Compound; Space group; System; Theory; Remark; Result; lab value
ZrWSSe₃; P3m1; (4,4) superlattice; rVV10; -; density of states N(E) averaged over approximately EF ± 0.4 eV 0.217 states/eV per atom; -
Au₃CuSn₄ intermetallic; P2/m; -; DFT (PBEsol); -; density of states N(E) averaged over approximately EF ± 0.4 eV 0.351 states/eV per atom; -
WSSe; -; 2D form; LAK; doubtful; E_vac − E_VBM 5.16 eV; -
PdRuCo₈ intermetallic; P2/m; (1,1) superlattice; DFT (PBEsol); -; "ρ_calc 10.04 g/cm^3; mean distance to the closest neighbouring atom 2.434 angstrom; cell parameter a 6.157 angstrom; b lattice parameter 2.530 angstrom; lattice parameter c 7.466 angstrom; conventional unit-cell parameter β 105.2 degrees"; -
fcc Tc; -; -; WC; -; "density of states N(E) averaged over approximately EF ± 0.4 eV 1.108 states/eV per atom; direction-averaged Drude plasma frequency 10.34 eV; product of resistivity and electron mean free path, averaged over directions 3.516 10⁻¹⁶ Ω m²"; -
Cs2SnPbCl6; P4/mmm; 1 + 1 superlattice; PET-OMat-S (machine-learned potential); -; K0 22 GPa; -
SnSiO₄; F4̄3m; -; rigid-ion Morse (force field); -; "ν_VRH 0.389; polycrystalline longitudinal sound velocity 7.048 km s⁻¹; transverse wave speed cT in a polycrystalline solid 3.004 km s⁻¹; Debye characteristic temperature from elastic data 357.9 K"; -
TiNbC (titanium niobium carbide); P3m1; -; PET-OMat-S (machine-learned potential); -; E_f -0.57 eV/atom; -
Hf₃ZrSiCN₂; P1; (2,2) superlattice; PET-MAD-S 1.6 (machine-learned potential); -; volume per atom 14.1 Å^3/atom; -
La₂Br₃Cl₃; P6̄; (1,1) superlattice; DFT (PBEsol); -; E_f -2.35 eV/atom; -
SnGeO₄; P4̄2₁m; (2,2) superlattice; PET-OMat-S (machine-learned potential); -; volume per atom 11.2 Å^3/atom; -
YCu2SiGe; I4mm; -; DFT (PBE); -; volume per atom 16.5 Å^3/atom; -
ZnSiS₃; Cc; -; DFT (PBE); -; effective mass of electrons 0.63 mₑ; -
PdAs₂ (palladium arsenide); C2/c; -; DFT (PBEsol); -; "cell parameter a 7.004 angstrom; b lattice parameter 6.201 angstrom; lattice parameter c 6.204 angstrom; ρ_calc 7.342 g/cm^3; mean distance to the closest neighbouring atom 2.425 angstrom; conventional unit-cell parameter β 120.6 degrees"; PdAs2 (pyrite, Pa-3): density = 7.93 g/cm³ (single crystal, calculated from the measured unit cell)
CdInAlS4; -; sheet, two layers, parallel, S over a deeper S; RPBE+D3; doubtful; E_vac − E_VBM 5.00 eV; -
TiNbCu₂Al₄ intermetallic; P4̄m2; -; PET-OMAD-S (machine-learned potential); -; E_f -0.22 eV/atom; -
ZrMoN₂ (zirconium molybdenum nitride); P6̄m2; -; TPSS; -; theoretical band-gap energy 0.00 eV; -
Bi₂SeTe₂; -; 2D form; PBE+D3(BJ); -; E_vac − E_VBM 5.36 eV; -
ZrS₂ (zirconium sulfide); -; 2D form, double layer, interlayer rotation 180°, S–S eclipsed across the interface; SCAN; -; E_vac − E_VBM 6.75 eV; -
Pd₃CoSe₂Te₂; P3m1; -; r2SCAN meta-GGA; -; density of states N(E) averaged over approximately EF ± 0.4 eV 0.619 states/eV per atom; -
Al₂SeS; -; 2D form, parallel-stacked bilayer, Se on top of Al; revPBE+D3(BJ); -; theoretical band-gap energy 1.78 eV; -
Cs₄PdPtC₄ (cesium palladium platinum carbide); P3̄m1; (2,2) superlattice; rSCAN; doubtful: it includes the strain energy of another functional's geometry; E_f -0.12 eV/atom; -
BiSbSe2Te; -; sheet, two layers, parallel, Se over Te; PBEsol+D3(BJ); -; theoretical minimum direct energy gap 0.550 eV; -
KLaBi intermetallic; Imm2; -; DFT (PBE); -; volume per atom 38.8 Å^3/atom; -